PET-OMat-S (machine-learned potential) run on orthorhombic In4Ga2PAs5 in Pmm2, neutral In vacancy (V_In) (site 1 of 4), 24-atom cell, from the pure elements finished: formation energy E_f = 3.0 eV
r²SCAN run on monoclinic Au4Cu in C2/m, neutral H interstitial (H_i), 30-atom cell, Au-rich finished: formation energy E_f = 0.8 eV
MACE-MPA-0 (machine-learned potential) run on trigonal HfVS4 in P-3m1, neutral vanadium-on-Hf antisite, 36-atom cell, from the pure elements (remark: doubtful: it includes the strain energy of another functional's geometry) finished: formation energy E_f = 2.2 eV
HSE06 run on monoclinic CaSc2Zn9 in C2/m, neutral Zn-on-Sc antisite (Zn_Sc), 36-atom cell, from the pure elements (remark: doubtful: it includes the strain energy of another functional's geometry) finished: formation energy E_f = 0.9 eV
HSE06 run on tetragonal ordered BaIn3.5Al0.5 in P-4m2, neutral In-on-Al antisite (In_Al), 40-atom cell, from the pure elements (remark: doubtful: it includes the strain energy of another functional's geometry) finished: formation energy E_f = -0.4 eV
PBEsol run on monoclinic WGeAs in C2/m, neutral Ge interstitial (Ge_i), 36-atom cell, from the pure elements finished: formation energy E_f = 4.0 eV
PBEsol run on orthorhombic ScFe5Ga7 in Imm2, neutral H interstitial (H_i), 26-atom cell, from the pure elements (remark: doubtful: it relaxed to a cell whose proportions differ from the given one's by over 8%) finished: formation energy E_f = 0.2 eV
PBEsol run on Hf3ZrTi2N6 in P4/mmm, neutral Zr-on-Ti antisite, 48-atom cell, from the pure elements finished: formation energy E_f = -0.1 eV